{"compound": "NaSbPo2", "space_group": "C2/c", "method": "r2SCAN+rVV10", "closest Sb–Po contact distance [Å]": 2.93, "closest Na–Po contact distance [Å]": 3.21}